First-principles data

## InBaSe2Br (C222_1)
HSE06 results
calculated least direct gap: 2.62 eV

## NiCuF4 (I4_1md), element: Cu
r2SCAN+U+V (U and V by linear response) results
largest moment of an atom by r2SCAN+U+V: 1.77 μB

## PbNa3Cl6 (P2_1/c)
r2SCAN+rVV10 results
density: 3.27 g/cm³
energy above competing phases: 67 meV/atom
cohesive energy: 3.12 eV/atom

## ZnSc2S4 (Fd-3m), gap: G0W0, wavelength: 480, thickness: 500
r2SCAN+rVV10 results
calculated Kane energy of the transition across the least direct gap: 0.38 eV

## WMnBr5 (C2/m)
r2SCAN+U+rVV10 results
energy of formation: -0.85 eV per atom

## manganese(IV) oxide (MnO2) (P2/m)
PET-OMat results
rise of pressure for each kelvin at fixed volume and 300 K by a learned potential: 1.24 MPa/K

## RbPbLuF6 (P1), no spin
PBE results
volume: 16.2 Å³ per atom

## Ta3Sr2KO10 (P4/mmm)
HSE06 results
calculated least direct gap: 3.99 eV
density: 6.49 g/cm³
energy above competing phases: 24 meV/atom